Q: What does r2SCAN+rVV10 give for the band of the Si-O stretch of OH bonded to Si (mixed with the bend of OH bonded to Si; motion of the slab's own bonds; the higher in wavenumber of 2 such; one mode per cell) at the reacting site before the step O-H* + SiMe3(NEt2) → O-SiMe2(NEt2)* + CH4 on amorphous SiO2 slab bearing 4.1 OH per square nanometer of surface (1.5 nm² cell) (remark: one small patch, and a learned potential made the glass)?
A: The d_avg of the bonds involved in the stretching mode is 1.596 Å, the Cartesian interatomic force constant along the bond is 32.1 eV/Å² and the contrib. of named motion to band is 46 %.